Simulation summary

r²SCAN on a learned potential's paths run on D019 ZrNi3 [P6_3/mmc], nickel vacancy migration, path: the easiest finished: migration barrier Em = 1.71 eV
r²SCAN run on Ru [P63/mmc], Co migration by the vacancy mechanism, hcp, on Ru's site, paired with a vacancy of Ru finished: migration barrier for 3D percolation = 2.01 eV, highest saddle-point energy for solute jumps = 1.44 eV, activation energy of the diffusion coefficient = 4.80 eV, energy required to form a vacancy = 2.89 eV, binding energy between a solute atom and a vacancy (positive if favourable) = 0.10 eV
CCSD(T) embedded in RPA+ run on AlN, vacancy-assisted diffusion of substitutional yttrium on aluminum sites, q=-3 (remark: this method missed its lab check) finished: migration energy within the (0 0 1) plane = 2.85 eV
r²SCAN run on GaP [F-43m], Cr migration by the interstitial mechanism, zinc-blende, charge +1, unpaired electrons: 5 finished: migration barrier for 3D percolation = 0.74 eV